DFT results

Task: estimate the RPBE ΔSCF on r2SCAN+rVV10 geometries result for a surface Pd atom (bonded to H and 9 Pd, and to 2 B of the adsorbate; 0.1 Å above the adsorbate-free surface's top heavy atom) beside reacted B2H6 (split into B2H5 (on Pd) and H (on Pd)) on bare Pd(111) (coverage 0.95 per nm²) (remark: its lab check passed, but had no case like this; other products may be lower).
Answer: binding energy of the Pd 3d5/2 photoemission line (zero at the Fermi level, calibrated using one measured line) 336.10 eV and Pd 3d5/2 BE shift from the substrate signal 1.02 eV